PBE predicts that the (11-20) surface plane of MgZrO3 [R3c] (8.0 Å film) has a valence band maximum below the vacuum level of 6.56 eV. PBEsol predicts that ordered LiBr0.5Cl0.5 [P4/mmm] has a static ε_r of 21.8. rVV10 predicts that Te substituting for S (next to 3 Hf) in HfTiS2Se2 [P3m1] (1 in 8) has a cell parameter a of 3.652 angstrom, a lattice constant c of 12.15 angstrom, an average of the 3 shortest interatomic distances from the doping site of 2.888 angstrom and a change in average atomic volume of 2.849 %. PBEsol gives the (110) surface plane of MnFe2Co [P4mm] (3.9 Å film) a specific surface energy of 2.89 J m⁻². PBE predicts that zinc-blende AlAs [F-43m] has a Hill-averaged Poisson ratio of 0.253, an isotropic aggregate V_P of 5.789 km s⁻¹, a shear sound speed (polycrystalline) of 3.329 km s⁻¹ and a Debye temperature from elastic wave velocities of 384.0 K. Experiment gives AlAs (F-43m) a Poisson's ratio of 0.27, a longitudinal speed of sound of 5.7 km/s (approximate, derived from GaAs/AlAs superlattice line frequencies with elastic model, along growth axis, Raman folded acoustic phonons) and a Debye temperature of 417 K (sphalerite). PBE predicts that the (100) surface plane of PtPdSi [I-4m2] (4.0 Å film) has an electronic DOS in a window of about ±0.2 eV centered on the Fermi energy of 0.444 states/eV per atom. PET-OMAD-S (machine-learned potential) gives AlIn3 [I4/mmm] (remark: doubtful: it relaxed to a cell whose proportions differ from the given one's by over 8%) an atomic volume of 23.5 Å^3/atom. PBEsol predicts that the (10-10) surface plane of AuCuSb2 [P-3m1] (7.5 Å film) has an electronic DOS in a window of about ±0.2 eV centered on the Fermi energy of 0.286 states/eV per atom.